Computed values

W3O5 in No. 4 by r2SCAN meta-GGA -> ρ 11.62 g/cm^3, E_hull (compound itself excluded from the hull) 141 meV/atom, cohesive energy (E_coh) 6.59 eV atom⁻¹, N(E_F) 0.30 per eV per atom
Fe5N in No. 51 by r2SCAN meta-GGA -> ρ 7.37 g/cm^3, E_hull (compound itself excluded from the hull) 41 meV/atom, cohesive energy (E_coh) 4.72 eV atom⁻¹, N(E_F) 0.50 per eV per atom
Ca3Mo9P4 in No. 194 by r2SCAN meta-GGA -> ρ 6.20 g/cm^3, cohesive energy (E_coh) 4.87 eV atom⁻¹, N(E_F) 0.428 per eV per atom
Nb3Ge5 in No. 118 by r2SCAN meta-GGA -> ρ 7.53 g/cm^3, E_hull (compound itself excluded from the hull) 143 meV/atom, cohesive energy (E_coh) 5.05 eV atom⁻¹, N(E_F) 0.39 per eV per atom
Ti8Si in No. 8 by r2SCAN meta-GGA -> ρ 4.55 g/cm^3, E_hull (compound itself excluded from the hull) 38 meV/atom, cohesive energy (E_coh) 4.88 eV atom⁻¹, N(E_F) 0.71 per eV per atom
B5AsN4 in P21 by r2SCAN+rVV10 -> ρ 3.16 g/cm^3, E_hull (compound itself excluded from the hull) 186 meV/atom, cohesive energy (E_coh) 6.34 eV atom⁻¹
K2Na3B3 in Pmmm by r2SCAN meta-GGA -> ρ 1.18 g/cm^3, E_hull (compound itself excluded from the hull) 61 meV/atom, cohesive energy (E_coh) 2.93 eV atom⁻¹, N(E_F) 0.33 per eV per atom
ScInN in P42/m by r2SCAN meta-GGA -> ρ 5.39 g/cm^3, E_hull (compound itself excluded from the hull) 504 meV/atom, cohesive energy (E_coh) 4.69 eV atom⁻¹, N(E_F) 0.29 per eV per atom